First-principles data

At the DFT (PBEsol) level, tetragonal SrTeSe₂ in #99 shows an elastic stiffness constant C44 of 5.32 GPa and a Poisson's ratio νH in the Hill approximation of 0.320.
According to SevenNet-l3i5 (machine-learned potential), trigonal ordered Ba₀.₅Sr₀.₅RhO₃ in #156 has an elastic stiffness constant C44 of 2.34 GPa and a Poisson's ratio νH in the Hill approximation of 0.397.
According to HSE06 hybrid DFT, tetragonal PdNiSn in #129 (remark: doubtful: the cell is unstable against strain in DFT) has an elastic stiffness constant C44 of 1.90 GPa and a Poisson's ratio νH in the Hill approximation of 0.447.
According to EAM (force field), tetragonal PtPd₆Ag in #123 has an elastic stiffness constant C44 of 69.79 GPa and a Poisson's ratio νH in the Hill approximation of 0.375.